Computed values

rev-vdW-DF2 gives CHCH₂CHC(ads) on Rh(211) a shortest C–Rh bond length between adsorbate and surface of 1.99 Å, a longest carbon-carbon bond length in the adsorbate of 1.53 Å and a d(C–H) in the adsorbate of 1.10 Å.